First-principles data

m-phase HfO2 (P21/c) containing yttrium at 6.25% and phosphorus at 6.25% of all cations, zero external stress, random alloy modelled by one Hf28Y2P2O64 SQS / HSE06 on r2SCAN+rVV10 geometries (remark: not checked against measurements) / energy referenced to the polar Pca21 structure -69.8 meV per formula unit
ZrO2 in the tetragonal P42/nmc structure with Sc replacing 6.25% of the cations and Cl replacing 3.12% of the anions, zero external stress, random alloy modelled by one Zr30Sc2O62Cl2 SQS / r2SCAN+rVV10 (remark: this method missed its lab check; the tetragonal cell is distorted, and is tetragonal only on average) / energy referenced to the polar Pca21 structure 31.9 meV per formula unit
antipolar orthorhombic (Pbca) Hf0.5Zr0.5O2 with Ge on 6.25% of the cation sites and Ce on 6.25% of the cation sites, stress-free, one quasi-random Hf14Zr14Ge2Ce2O64 cell / DFT-PBEsol (remark: not checked against measurements) / energy referenced to the polar Pca21 structure 8.7 meV per formula unit
antipolar orthorhombic (Pbca) ZrO2 with Ca on 3.12% of the cation sites and W on 3.12% of the cation sites, stress-free, one quasi-random Zr30CaWO64 cell / HSE06 on r2SCAN+rVV10 geometries (remark: not checked against measurements) / energy referenced to the polar Pca21 structure -7.3 meV per formula unit
m-phase HfO2 (P21/c) containing scandium at 9.38% and vanadium at 9.38% of all cations, zero external stress, random alloy modelled by one Hf26Sc3V3O64 SQS / DFT-PBEsol (remark: not checked against measurements) / energy referenced to the polar Pca21 structure -46.9 meV per formula unit
m-phase ZrO2 (P21/c) containing aluminum at 3.12% and vanadium at 3.12% of all cations, zero external stress, random alloy modelled by one Zr30AlVO64 SQS / r2SCAN+rVV10 (remark: not checked against measurements) / energy referenced to the polar Pca21 structure -33.7 meV per formula unit
(La, Si)-codoped HfO2 in the antipolar Pbca structure (12.5% and 6.25% cation substitution, respectively, with compensating vacancies at 3.12% of O sites), zero external stress, random alloy modelled by one Hf26La4Si2O62 SQS / HSE06 on r2SCAN+rVV10 geometries (remark: not checked against measurements) / energy referenced to the polar Pca21 structure -1.4 meV per formula unit
antipolar Pbca-HfO2 with 3.12% of the host cations replaced by lanthanum and 3.12% by vanadium, zero external stress, random alloy modelled by one Hf30LaVO64 SQS / r2SCAN+rVV10 (remark: not checked against measurements) / energy referenced to the polar Pca21 structure -16.1 meV per formula unit
calcium and niobium co-doped tetragonal-phase ZrO2 (P42/nmc), at 6.25% and 12.5% of cation sites, respectively, zero external stress, random alloy modelled by one Zr26Nb4Ca2O64 SQS / DFT (LDA) (remark: the same calculation in r2SCAN+rVV10 missed its lab check) / energy referenced to the polar Pca21 structure 3.8 meV per formula unit
aluminum- and hydrogen-doped Hf0.5Zr0.5O2 in the nonpolar Pbcn o-phase (6.25% of cation sites and 3.12% of anion sites, respectively), zero external stress, random alloy modelled by one Hf15Zr15Al2O62H2 SQS / r2SCAN+rVV10 (remark: not checked against measurements) / energy referenced to the polar Pca21 structure 75.3 meV per formula unit
(Y, Gd)-codoped HfO2 in the antipolar Pbca structure (6.25% and 6.25% cation substitution, respectively, with compensating vacancies at 3.12% of O sites), zero external stress, random alloy modelled by one Hf28Y2Gd2O62 SQS / DFT-r2SCAN (remark: not checked against measurements) / energy referenced to the polar Pca21 structure -3.9 meV per formula unit
antipolar ZrO2 (orthorhombic, Pbca, No. 61) with site occupancies of 6.25% La (cation) and 3.12% H (anion), zero external stress, random alloy modelled by one Zr30La2O62H2 SQS / DFT (LDA) (remark: not checked against measurements) / energy referenced to the polar Pca21 structure -7.2 meV per formula unit
monoclinic (P21/c) Hf0.5Zr0.5O2 with La on 3.12% of the cation sites and H on 1.56% of the anion sites, stress-free, one quasi-random Zr16Hf15LaO63H cell / r2SCAN+rVV10 (remark: not checked against measurements) / energy referenced to the polar Pca21 structure -24.9 meV per formula unit
Zn,W:Hf0.5Zr0.5O2, orthorhombic Pbcn, 3.12% Zn + 3.12% W on cation sites, zero external stress, random alloy modelled by one Hf15Zr15ZnWO64 SQS / DFT-r2SCAN (remark: not checked against measurements) / energy referenced to the polar Pca21 structure 26.7 meV per formula unit
Hf0.5Zr0.5O2 in the tetragonal P42/nmc structure with Sc replacing 3.12% of the cations and H replacing 1.56% of the anions, zero external stress, random alloy modelled by one Zr16Hf15ScO63H SQS / DFT-PBEsol (remark: the same calculation in r2SCAN+rVV10 missed its lab check) / energy referenced to the polar Pca21 structure 48.0 meV per formula unit
strontium and niobium co-doped tetragonal-phase HfO2 (P42/nmc), at 6.25% and 12.5% of cation sites, respectively, zero external stress, random alloy modelled by one Hf26Nb4Sr2O64 SQS / DFT (LDA) (remark: the same calculation in r2SCAN+rVV10 missed its lab check; the tetragonal cell is distorted, and is tetragonal only on average) / energy referenced to the polar Pca21 structure 31.6 meV per formula unit
non-polar orthorhombic (Pbcn) HfO2 with La on 12.5% of the cation sites and compensating vacancies on 3.12% of the O sites, with the dopants filling adjacent cation planes in turn, normal to the polar phase's c axis, supercell of Hf28La4O62, σij = 0 for all components / HSE06 on r2SCAN+rVV10 geometries (remark: not checked against measurements; the polar phase is strongly distorted) / energy referenced to the polar Pca21 structure 34.6 meV per formula unit
antipolar orthorhombic (Pbca) Hf0.25Zr0.75O2 with Gd on 12.5% of the cation sites and compensating vacancies on 3.12% of the O sites, stress-free, one quasi-random Zr21Hf7Gd4O62 cell / HSE06 on r2SCAN+rVV10 geometries (remark: not checked against measurements; the polar phase is strongly distorted; a more distorted form of the stress-free polar phase is lower) / energy referenced to the polar Pca21 structure -21.0 meV per formula unit
antipolar Pbca-ZrO2 with 12.5% of the host cations replaced by lanthanum and 6.25% by tungsten, zero external stress, random alloy modelled by one Zr26La4W2O64 SQS / DFT-PBEsol (remark: not checked against measurements) / energy referenced to the polar Pca21 structure 2.1 meV per formula unit
baddeleyite-type (P21/c) ZrO2 with Sc substituting 6.25% of the cations, dopant-compensating vacancies on 1.56% of the O sites and additional uncompensated vacancies on 3.12% of the O sites, zero external stress, random alloy modelled by one Zr30Sc2O61 SQS / r2SCAN+rVV10 (remark: not checked against measurements) / energy referenced to the polar Pca21 structure -26.7 meV per formula unit
antipolar orthorhombic (Pbca) Hf0.5Zr0.5O2 with Sr on 3.12% of cation sites, compensating vacancies on 1.56% and uncompensated vacancies on 1.56% of O sites, zero external stress, random alloy modelled by one Zr16Hf15SrO62 SQS / HSE06 on r2SCAN+rVV10 geometries (remark: not checked against measurements) / energy referenced to the polar Pca21 structure -14.7 meV per formula unit
m-phase HfO2 (P21/c) containing scandium at 6.25% and phosphorus at 6.25% of all cations, zero external stress, random alloy modelled by one Hf28Sc2P2O64 SQS / HSE06 on r2SCAN+rVV10 geometries (remark: not checked against measurements) / energy referenced to the polar Pca21 structure -88.2 meV per formula unit
antipolar orthorhombic (Pbca) HfO2 with Al on 12.5% of the cation sites and W on 6.25% of the cation sites, stress-free, one quasi-random Hf26Al4W2O64 cell / HSE06 on r2SCAN+rVV10 geometries (remark: not checked against measurements) / energy referenced to the polar Pca21 structure 36.7 meV per formula unit
(La, Y)-codoped HfO2 in the antipolar Pbca structure (3.12% and 3.12% cation substitution, respectively, with compensating vacancies at 1.56% of O sites), zero external stress, random alloy modelled by one Hf30LaYO63 SQS / DFT-r2SCAN (remark: not checked against measurements) / energy referenced to the polar Pca21 structure -14.5 meV per formula unit
antipolar Pbca-ZrO2 with 6.25% of the host cations replaced by scandium and 3.12% by tungsten, zero external stress, random alloy modelled by one Zr29Sc2WO64 SQS / r2SCAN+rVV10 (remark: not checked against measurements) / energy referenced to the polar Pca21 structure -12.0 meV per formula unit
antipolar Pbca-ZrO2 with 6.25% of the host cations replaced by lanthanum and 3.12% by molybdenum, zero external stress, random alloy modelled by one Zr29La2MoO64 SQS / DFT (LDA) (remark: not checked against measurements) / energy referenced to the polar Pca21 structure -14.1 meV per formula unit
antipolar orthorhombic (Pbca) Hf0.5Zr0.5O2 with Na on 6.25% of the cation sites and compensating vacancies on 4.69% of the O sites, stress-free, one quasi-random Hf15Zr15Na2O61 cell / HSE06 on r2SCAN+rVV10 geometries (remark: not checked against measurements) / energy referenced to the polar Pca21 structure -20.6 meV per formula unit
zinc and tungsten co-doped tetragonal-phase Hf0.5Zr0.5O2 (P42/nmc), at 6.25% and 6.25% of cation sites, respectively, zero external stress, random alloy modelled by one Hf14Zr14Zn2W2O64 SQS / DFT (LDA) (remark: the same calculation in r2SCAN+rVV10 missed its lab check) / energy referenced to the polar Pca21 structure 23.4 meV per formula unit
antipolar Pbca-Hf0.5Zr0.5O2 with 6.25% of the host cations replaced by strontium and 12.5% by niobium, zero external stress, random alloy modelled by one Hf13Zr13Nb4Sr2O64 SQS / HSE06 on r2SCAN+rVV10 geometries (remark: not checked against measurements) / energy referenced to the polar Pca21 structure -6.1 meV per formula unit
Gd,F-codoped monoclinic HfO2 (P21/c) with Gd on 6.25% of cation sites and F on 3.12% of anion sites, zero external stress, random alloy modelled by one Hf30Gd2O62F2 SQS / r2SCAN+rVV10 (remark: not checked against measurements) / energy referenced to the polar Pca21 structure -32.8 meV per formula unit
m-phase Hf0.5Zr0.5O2 (P21/c) containing lanthanum at 6.25% and tungsten at 3.12% of all cations, zero external stress, random alloy modelled by one Zr15Hf14La2WO64 SQS / DFT-PBEsol (remark: not checked against measurements) / energy referenced to the polar Pca21 structure -35.0 meV per formula unit
strontium and tungsten co-doped tetragonal-phase HfO2 (P42/nmc), at 3.12% and 3.12% of cation sites, respectively, zero external stress, random alloy modelled by one Hf30SrWO64 SQS / r2SCAN+rVV10 (remark: this method missed its lab check; the tetragonal cell is distorted, and is tetragonal only on average) / energy referenced to the polar Pca21 structure 45.8 meV per formula unit